When interstitially incorporated Ti in amorphous Al$_2$O$_3$ (charge +3, mean over cells) is calculated with r2SCAN (remark: a learned potential made the glass), the Bader charge of Ti at the transition state of migration is 1.93 e, the total magnetisation at the diffusion saddle point is 1 Bohr magnetons, the distance between Ti and the closest neighboring atom in the activated state of migration is 1.85 Å and the elastic strain energy of the glass network at the migration transition state is 7.06 eV.